First-principles data

otherwise H-covered Si(001) with a (2×1) reconstruction, reaction Br* + H* → HBr(g) (recombinative desorption) at the two atoms of one dimer (Si-Br and Si-H), 2.36 nm² supercell by HSE06-D3(BJ)//r2SCAN+rVV10 with a ωB97M-V cluster correction (remark: r2SCAN+rVV10 missed its lab check on barriers; a lower path may exist) -> overall activation energy, largest rise from any state to a later one, with desorption included 3.21 eV
inward diffusion of O at the Cu(111) surface, 2.0 O atoms/nm², from its most stable site up to 2.15 Å deep to that 2.15 to 4.3 Å deep by rev-vdW-DF2 -> Ea (overall, without ZPE) 1.15 eV, ZPE(TS) − ZPE(IS) 0.01 eV, pre-exponential factor at 300 °C 4.3e+12 s⁻¹
hydroxylated tetragonal SrTiO3(001), SrO-ended, with 3.3 OH that bridge two Sr and 3.3 lattice OH per nm², etch step *Sr + *OH + HF(g) → *Sr-F + H2O(g) (HF turning OH into H2O, with its F going to Sr), 1.21 nm² supercell by r2SCAN+rVV10 (remark: not checked against measurements; a better way to the gas may need less; no saddle was found; the surface is metastable, as it has a lower form) -> overall energy barrier, desorption included (largest energy rise from any state to any later state) 1.37 eV
hydroxylated α-Al2O3(1-102), with 4.1 terminal OH and 4.1 bridging OH per nm², etch step *Al + *OH + HBr(g) → *Al-Br + H2O(g) (HBr turning OH into H2O), 1.22 nm² supercell by r2SCAN+rVV10 (remark: not checked against measurements; a better way to the gas may need less; no saddle was found) -> overall energy barrier, desorption included (largest energy rise from any state to any later state) 1.60 eV
Re(0001) with a terrace Cl density of 5.7 per nm², etch step *ReCl3 + *Cl → ReCl4(g) (the Re is an adatom, and takes Cl from the terrace), 1.05 nm² supercell by RPBE//r2SCAN+rVV10 (remark: not checked against measurements; the open-shell product is less sure) -> overall energy barrier, desorption included (largest energy rise from any state to any later state) 2.06 eV
indiffusion of atomic nitrogen at the nickel/silicon-terminated NiSi(111) surface, axes b < a < c, the most weakly bound atom of an adsorbed layer of 10.4 N atoms/nm² (8 per cell), with the others left on the surface, from its most stable site up to 2.15 Å deep to that 2.15 to 4.3 Å deep by r2SCAN+rVV10 on rescaled rev-vdW-DF2 geometries (remark: not checked against measurements; a whole plane shifted sideways, so it may depend on the slab's size; metastable, as a structure with a displaced host atom lies lower) -> Ea (overall, without ZPE) 2.04 eV
Nb(110) with a terrace Cl density of 4.9 per nm², etch step *NbOCl + *Cl → NbOCl2(g) (the Nb is an adatom, and takes Cl from the terrace), 1.23 nm² supercell by r2SCAN+rVV10 (remark: not checked against measurements; the open-shell product is less sure; the saddle may be that of another motion) -> overall energy barrier, desorption included (largest energy rise from any state to any later state) 5.36 eV
hydrogen in-diffusion at Al(111), 2.0 × 10¹⁴ H atoms/cm², migration from the most favorable site no deeper than 2.15 Å to the most favorable one 2.15–4.3 Å deep by RPBE on rescaled rev-vdW-DF2 geometries -> Ea (overall, without ZPE) 0.25 eV
outward C diffusion at Rh(111), 1.8 × 10¹⁴ C atoms/cm², migration from the most favorable site 2.15–4.3 Å deep to the most favorable one no deeper than 2.15 Å by r2SCAN+rVV10 on rescaled rev-vdW-DF2 geometries (remark: the slab may have a lower magnetic state) -> Ea (overall, without ZPE) 2.20 eV
outward diffusion of O at the Ni-terminated δ-Ni2Si(100) surface, axes b < a < c, the most weakly bound atom of an adsorbed layer of 5.7 O atoms/nm² (3 per cell), with the others left on the surface, from its most stable site 2.15 to 4.3 Å deep to that up to 2.15 Å deep by BEEF-vdW on rescaled rev-vdW-DF2 geometries (remark: not checked against measurements; a whole plane shifted sideways, so it may depend on the slab's size) -> Ea (overall, without ZPE) 1.10 eV
amorphous InGaZnO4 with 6.9 OH groups per square nanometer, reaction O-H* + In(acac)3 → O-In(acac)2* + Hacac (first ligand exchange), 1.16 nm² supercell by ωB97M-V//r2SCAN+rVV10 (remark: r2SCAN+rVV10 missed its lab check on barriers; one patch of a glass that a learned potential made) -> overall activation energy, largest rise from any state to a later one, with desorption included 0.88 eV
AlN(0001) with adsorbed H, reaction NH2(g) + H* → NH3(g) (abstraction by a radical) at a surface Al atom, H coverage of 3/4 monolayer, surface supercell of 1.00 nm² by HSE06-D3(BJ)//r2SCAN+rVV10 (remark: r2SCAN+rVV10 missed its lab check on barriers; no saddle was found) -> overall activation energy, largest rise from any state to a later one, with desorption included 2.67 eV
outward O diffusion at Pd(111), initial state: most stable subsurface site down to 2.15 Å, final state: most stable surface site, 1.7 O atoms nm⁻² by rev-vdW-DF2 -> Ea (overall, without ZPE) 0.30 eV, ZPE(TS) − ZPE(IS) -0.03 eV, pre-exponential factor at 300 °C 9.1e+12 s⁻¹
outward N diffusion at Ir(111), N coverage 10.3 atoms/nm² (6 per cell), most weakly bound atom moving from its most stable subsurface site (depth ≤ 2.15 Å) to its most stable surface site, the rest staying adsorbed by RPBE on rescaled rev-vdW-DF2 geometries (remark: not checked against measurements) -> Ea (overall, without ZPE) 1.74 eV
inward diffusion of H at the Al-terminated γ-TiAl(110) surface, indices of the four-atom cell, 1.5 H atoms/nm², from its most stable site up to 2.15 Å deep to that 2.15 to 4.3 Å deep by BEEF-vdW on rescaled rev-vdW-DF2 geometries (remark: not checked against measurements) -> Ea (overall, without ZPE) 0.45 eV
Ru(0001) with a terrace F density of 1.0 per nm², etch step *RuF4 + *F → RuF5(g) (the Ru is an adatom, and takes F from the terrace), 1.01 nm² supercell by r2SCAN+rVV10 (remark: not checked against measurements; other bonds change too; the open-shell product is less sure) -> overall energy barrier, desorption included (largest energy rise from any state to any later state) 5.24 eV